{"compound": "TaCu5", "space_group": "R-3c, rhombohedral", "method": "DFT-LDA", "volume per atom [Å^3/atom]": 12.1}
{"compound": "Cu2PbTiO4", "space_group": "I-4m2, tetragonal", "system": "at 20 GPa", "method": "DFT (PBE)", "calculated band-gap energy [eV]": 0.00}
{"compound": "2H-molybdenum ditelluride", "space_group": "P63/mmc, hexagonal", "method": "LDA (VWN)", "calculated band-gap energy [eV]": 0.69, "measured": "band gap 1.0 eV (indirect, bulk)"}
{"compound": "NbTa5C6", "space_group": "P-3m1", "method": "DFT (PBE)", "remark": "doubtful: it includes the strain energy of another functional's geometry", "ΔEf [eV atom⁻¹]": -0.68}